Crystal; Case; Theory; Remark; Result
In-Ga-Zn oxide (amorphous, 3:1:2 metal atomic ratio); In atom (bonded to 5 O at 2.09 to 2.23 Å), no defects, quench #3; HSE06 on r2SCAN geometries; "such values missed their lab check, which had only other elements; a learned potential made the glass; the sign means little, as η is near 1"; ¹¹⁵In nuclear quadrupole coupling constant (C_Q) 180 MHz
amorphous In-Ga-Zn oxide (In:Ga:Zn = 2:1:1); "In atom (bonded to 5 O; to 6 O without the defect; 3.53 Å from the defect) at an O vacancy (charge +2; the missing O was bonded to 3 In; nearest metals In at 2.2 Å, In at 2.5 Å, Ga at 2.7 Å, Zn at 2.7 Å and Zn at 2.8 Å)"; HSE06 on r2SCAN geometries; "such values missed their lab check, which had only other elements; a learned potential made the glass; includes a lasting rearrangement of the glass"; ¹¹⁵In nuclear quadrupole coupling constant (C_Q) -350 MHz
In-Ga-Zn oxide (amorphous, 1:3:2 metal atomic ratio); "In atom (bonded to 6 O; 3.53 Å from the defect) at interstitial H (charge +1; as a hydroxyl; nearest metals Ga at 2.5 Å, Ga at 2.6 Å, In at 2.9 Å, In at 3.3 Å and Zn at 3.5 Å)"; HSE06 on r2SCAN geometries; "such values missed their lab check, which had only other elements; a learned potential made the glass"; ¹¹⁵In nuclear quadrupole coupling constant (C_Q) 244 MHz
amorphous In-Ga mixed oxide with a molar In-to-Ga ratio of 1:1; "In atom (bonded to 5 O; to 6 O without the defect; 2.06 Å from the defect) at an O vacancy (charge +2; the missing O was bonded to 1 In and 2 Ga; nearest metals In at 2.1 Å, Ga at 2.2 Å, Ga at 2.3 Å, Ga at 2.7 Å and Ga at 3.2 Å)"; HSE06 on r2SCAN geometries; "such values missed their lab check, which had only other elements; a learned potential made the glass; includes a lasting rearrangement of the glass"; ¹¹⁵In nuclear quadrupole coupling constant (C_Q) 337 MHz
In-Ga-Zn oxide (amorphous, 1:1:2 metal atomic ratio); "In atom (bonded to 5 O; 2.12 Å from the defect) at an O vacancy (charge +2; the missing O was bonded to 1 In and 3 Zn; nearest metals In at 2.1 Å, Zn at 2.3 Å, Zn at 2.5 Å, Zn at 2.8 Å and Ga at 3.4 Å)"; r²SCAN; "such values missed their lab check, which had only other elements; a learned potential made the glass"; "¹¹⁵In nuclear quadrupole coupling constant (C_Q) 285 MHz; asymmetry parameter η of the electric field gradient tensor 0.76"
In-Ga-Zn oxide (amorphous, 1:2:1 metal atomic ratio); "In atom (bonded to 5 O and 1 H; to 6 O without the defect; 1.92 Å from the defect) at interstitial H (charge -1; as H on metal; nearest metals Zn at 1.6 Å, In at 1.9 Å, Ga at 2.8 Å, In at 2.9 Å and In at 2.9 Å)"; r²SCAN; "such values missed their lab check, which had only other elements; a learned potential made the glass; usually not the lowest form at this charge"; "¹¹⁵In nuclear quadrupole coupling constant (C_Q) 109 MHz; asymmetry parameter η of the electric field gradient tensor 0.83"
amorphous form of InGaZnO4; "In atom (neighbours O at 2.05, 2.11, 2.22, 2.25, 2.27 and 2.61 Å; nearest metal Zn at 3.04 Å; 2.66 Å from the defect) at interstitial H (charge +1; as a hydroxyl; nearest metals Ga at 2.4 Å, In at 2.5 Å, In at 2.7 Å, In at 2.9 Å and In at 3.0 Å)"; r²SCAN; "such values missed their lab check, which had only other elements; a learned potential made the glass"; "¹¹⁵In nuclear quadrupole coupling constant (C_Q) -338 MHz; asymmetry parameter η of the electric field gradient tensor 0.13"
amorphous In-Ga-Zn oxide (In:Ga:Zn = 4:2:3); "In atom (bonded to 5 O; 2.85 Å from the defect) at interstitial H (charge +1; as a hydroxyl; nearest metals Zn at 2.5 Å, In at 2.6 Å, In at 2.9 Å, In at 3.1 Å and Ga at 3.2 Å)"; LAK on r2SCAN geometries; "such values missed their lab check, which had only other elements; a learned potential made the glass"; ¹¹⁵In nuclear quadrupole coupling constant (C_Q) -96 MHz
amorphous In-Ga-Zn oxide (In:Ga:Zn = 5:1:6); "In atom (bonded to 6 O; 3.59 Å from the defect) at an O vacancy (charge 0; the missing O was bonded to 1 In and 3 Zn; nearest metals In at 1.5 Å, Zn at 1.8 Å, Zn at 1.9 Å, Zn at 2.6 Å and Zn at 3.0 Å)"; HSE06 on r2SCAN geometries; "such values missed their lab check, which had only other elements; a learned potential made the glass"; ¹¹⁵In nuclear quadrupole coupling constant (C_Q) 250 MHz
amorphous form of In2O3; "In atom (bonded to 5 O; 3.93 Å from the defect) at an O vacancy (charge 0; the missing O was bonded to 4 In; nearest metals In at 1.6 Å, In at 1.8 Å, In at 2.2 Å, In at 2.5 Å and In at 3.6 Å)"; LAK on r2SCAN geometries; "such values missed their lab check, which had only other elements; a learned potential made the glass"; ¹¹⁵In nuclear quadrupole coupling constant (C_Q) 314 MHz
amorphous In-Zn mixed oxide with a molar In-to-Zn ratio of 1:3; "In atom (bonded to 6 O; 3.59 Å from the defect) at an O vacancy holding two H (charge +2; as one H on metal and a hydroxyl; the missing O was bonded to 2 In and 2 Zn; nearest metals Zn at 1.8 Å, Zn at 2.3 Å, In at 2.5 Å, In at 2.6 Å and Zn at 2.8 Å)"; r²SCAN; "such values missed their lab check, which had only other elements; a learned potential made the glass"; "¹¹⁵In nuclear quadrupole coupling constant (C_Q) -312 MHz; asymmetry parameter η of the electric field gradient tensor 0.41"
amorphous In-Zn oxide (In:Zn = 1:1); "In atom (bonded to 6 O; 2.59 Å from the defect) at interstitial H (charge +1; as a hydroxyl; nearest metals In at 2.3 Å, Zn at 2.5 Å, In at 2.6 Å, In at 2.6 Å and In at 2.9 Å)"; HSE06 on r2SCAN geometries; "such values missed their lab check, which had only other elements; a learned potential made the glass"; ¹¹⁵In nuclear quadrupole coupling constant (C_Q) -203 MHz
amorphous In-Ga mixed oxide with a molar In-to-Ga ratio of 2:1; In atom (bonded to 5 O at 2.05 to 2.39 Å), no defects, quench #2; r²SCAN; "such values missed their lab check, which had only other elements; a learned potential made the glass; the sign means little, as η is near 1"; "¹¹⁵In nuclear quadrupole coupling constant (C_Q) -271 MHz; asymmetry parameter η of the electric field gradient tensor 0.91"
amorphous In-Ga-Zn oxide (In:Ga:Zn = 3:1:1); "In atom (bonded to 5 O and 1 H; to 5 O without the defect; 1.99 Å from the defect) at an O vacancy holding two H (charge +2; as one H on metal and a hydroxyl; the missing O was bonded to 3 In; nearest metals In at 1.8 Å, In at 2.5 Å, In at 2.7 Å, Zn at 3.3 Å and In at 3.5 Å)"; HSE06 on r2SCAN geometries; "such values missed their lab check, which had only other elements; a learned potential made the glass"; ¹¹⁵In nuclear quadrupole coupling constant (C_Q) 217 MHz
In-Ga-Zn oxide (amorphous, 10:1:1 metal atomic ratio); "In atom (bonded to 6 O; 3.70 Å from the defect) at interstitial H (charge -1; as a hydroxyl; nearest metals Zn at 2.5 Å, In at 2.6 Å, In at 2.7 Å, In at 3.4 Å and In at 3.6 Å)"; HSE06 on r2SCAN geometries; "such values missed their lab check, which had only other elements; a learned potential made the glass; it may ionize in a larger cell; metals trap two of the electrons, and in HSE06 such forms are almost never as stable as charge +1; includes a lasting rearrangement of the glass"; ¹¹⁵In nuclear quadrupole coupling constant (C_Q) 44 MHz
In-Ga-Zn oxide (amorphous, 1:1:4 metal atomic ratio); "In atom (bonded to 6 O; 3.32 Å from the defect) at interstitial H (charge -1; as H on metal; nearest metals Ga at 1.5 Å, In at 2.3 Å, Zn at 2.5 Å, Zn at 2.5 Å and Zn at 3.1 Å)"; HSE06 on r2SCAN geometries; "such values missed their lab check, which had only other elements; a learned potential made the glass; usually not the lowest form at this charge; includes a lasting rearrangement of the glass"; ¹¹⁵In nuclear quadrupole coupling constant (C_Q) 195 MHz
In-Ga-Zn oxide (amorphous, 2:2:1 metal atomic ratio); "In atom (with a share of the trapped electrons; neighbours O at 2.17, 2.18, 2.20, 2.29 and 2.34 Å; nearest metal In at 2.83 Å; 4.95 Å from the defect) at interstitial H (charge -1; as a hydroxyl; nearest metals Ga at 2.4 Å, Zn at 2.4 Å, Ga at 2.6 Å, In at 2.8 Å and Zn at 2.9 Å)"; LAK on r2SCAN geometries; "such values missed their lab check, which had only other elements; a learned potential made the glass; it may ionize in a larger cell; metals trap two of the electrons, and in HSE06 such forms are almost never as stable as charge +1"; "¹¹⁵In nuclear quadrupole coupling constant (C_Q) 186 MHz; asymmetry parameter η of the electric field gradient tensor 0.22"
In-Ga-Zn oxide (amorphous, 2:1:2 metal atomic ratio); "In atom (bonded to 6 O; to 5 O without the defect; 2.66 Å from the defect) at interstitial H (charge +1; as a hydroxyl; nearest metals In at 2.6 Å, Zn at 2.7 Å, In at 2.7 Å, In at 2.7 Å and In at 2.8 Å)"; LAK on r2SCAN geometries; "such values missed their lab check, which had only other elements; a learned potential made the glass; the sign means little, as η is near 1"; ¹¹⁵In nuclear quadrupole coupling constant (C_Q) 205 MHz
amorphous In-Ga mixed oxide with a molar In-to-Ga ratio of 3:1; In atom (bonded to 6 O at 2.10 to 2.33 Å), no defects, quench #2; r2SCAN with semicore states; "such values missed their lab check, which had only other elements; a learned potential made the glass"; ¹¹⁵In nuclear quadrupole coupling constant (C_Q) -166 MHz
In-Ga-Zn oxide (amorphous, 3:2:1 metal atomic ratio); In atom (bonded to 6 O at 2.12 to 2.37 Å), no defects, quench #1; r2SCAN with semicore states; "such values missed their lab check, which had only other elements; a learned potential made the glass"; ¹¹⁵In nuclear quadrupole coupling constant (C_Q) 311 MHz